First-principles data

## Rh (No. 225), open step edge parallel to [11-2] between (111) terraces, unreconstructed, one layer high, from the vicinal (132) surface with terraces 5.3 Å wide, for the Rh atom with 8 neighbours within 3.20 Å
PBEsol results
outward relaxation perpendicular to the vicinal surface relative to the bulk-terminated position: -0.10 Å
average relative bond-length change Δd/d_bulk: -1.4 %
mean energy of the filled d states (E_F set to zero): -2.51 eV